Calculated properties

Task: estimate the DFT (r2SCAN) result for a Zn atom (bonded to 4 O; 2.23 Å from the defect) at interstitial H (charge -1; as a hydroxyl; nearest metals Zn at 2.2 Å, Ga at 2.5 Å, Ga at 2.7 Å, In at 2.8 Å and Ga at 3.0 Å) in amorphous In-Ga-Zn oxide (In:Ga:Zn = 1:3:2) (remark: not checked against measurements; a learned potential made the glass; it may ionize in a larger cell; metals trap two of the electrons, and in HSE06 such forms are almost never as stable as charge +1; includes a lasting rearrangement of the glass; without the cell's charged background, about 0.2 eV higher per unit of positive charge; with the core hole its sign may differ).
Answer: ΔE_B(Zn 1s, initial state) with respect to the pristine-film Zn average 0.06 eV and ΔE_B(Zn 1s, initial state) with respect to the same site in the defect-free cell 0.33 eV